Computed values

Pt2Si [P-62m, No. 189] by PBEsol+SOC (remark: doubtful) -> density of electronic states g(E) within roughly 0.4 eV on either side of the Fermi level 0.240 states/eV per atom
TiMnFe4 [F-43m, No. 216], neutral vacant iron site, 24-atom cell by r2SCAN (remark: doubtful) -> density of electronic states g(E) within roughly 0.4 eV on either side of the Fermi level 0.641 states/eV per atom, spin polarization near EF -34.91 %, total spin moment per cell 45.6 Bohr magnetons, maximum spin magnetic moment on a single atom 3.699 Bohr magnetons
Y4InSe3 [I4/mmm, No. 139] by LDA -> density of electronic states g(E) within roughly 0.4 eV on either side of the Fermi level 0.300 states/eV per atom
W9Sn2Pt16 [C2, No. 5], far pair by PBEsol -> density of electronic states g(E) within roughly 0.4 eV on either side of the Fermi level 0.606 states/eV per atom, pairwise interaction energy ΔE_int (positive = repulsive) 0.196 eV